Simulation summary

RPBE ΔSCF on r2SCAN+rVV10 geometries gives a surface O atom (bonded to 3 Pt; level with the surface's top heavy atom; one of 4 alike) of (2×2) phase of fcc-site O on Pt(111) at 1/4 ML coverage a binding energy of the O 1s photoemission line (zero at the Fermi level, calibrated using one measured line) of 530.30 eV. r2SCAN ΔSCF on r2SCAN+rVV10 geometries gives a surface O atom (bonded to H and Si, and to Mo of the adsorbate; donating an H bond to O; 0.2 Å below the adsorbate-free surface's top heavy atom) beside the adsorbed product of the step O-MoCl4* + iPrOH → O-MoCl3(OiPr)* + HCl (earlier: MoCl5 binds at O-H and loses Cl as HCl) on OH-terminated α-cristobalite SiO$_2$(101) bearing 4.9 single Si–OH groups per square nanometer (θ = 0.61 nm⁻²) (remark: its lab check passed, but had no case like this; the product may have lower forms) an O 1s core-electron binding energy (CEBE) from the adsorbate-free substrate's vacuum level on a scale anchored to one measured line of 538.97 eV, an O 1s chemical shift referenced to the substrate's own O 1s line of 1.00 eV, a ΔBE_initial(O 1s) vs. substrate peak of 1.14 eV and an O 1s XPS shift due to final-state effects, measured from the substrate's own peak of -0.14 eV.